At the DFT (r2SCAN) level, CdPbSnS3 (cadmium lead tin sulfide) (Pm) shows a mixing energy relative to Pb2SnS3 and Cd2SnS3 in the P21/m structure of 23.62 meV/atom.